1. SiCl₂* dissociation to SiCl* + Cl* over the Ru/Si-terminated CsCl-type RuSi(110) slab: optB88-vdW//rev-vdW-DF2 (remark: the same calculation in rev-vdW-DF2 missed its lab check) reaction barrier measured from the adsorbed reactant 0.58 eV, apparent activation energy relative to the gas-phase reactant -1.89 eV
2. CH₃NH₂(ads) → CH₃NH(ads) + H(ads) on Al-terminated RuAl(100): optB88-vdW//rev-vdW-DF2 (remark: the same calculation in rev-vdW-DF2 missed its lab check; the program warned about an electronic state) reaction barrier measured from the adsorbed reactant 1.02 eV